First-principles data

Cu2ZnI2Cl2 (Cmm2, #35)
functional: DFT-r2SCAN
enthalpy of formation: -0.7 eV/atom

BaAl2O4 (C2, #5), uniaxial strain ε = -3.6% along [001]
functional: DFT-PBEsol
remark: without LO-TO splitting
highest optical phonon frequency at Γ: 928 1/cm

WCu4Al3 (I4/mmm, #139)
functional: SevenNet-l3i5 (machine-learned potential)
cell volume per atom: 13 Å³/atom

SiGe (P-3m1, #164)
functional: DFT-r2SCAN
theoretical direct band gap: 0.404 eV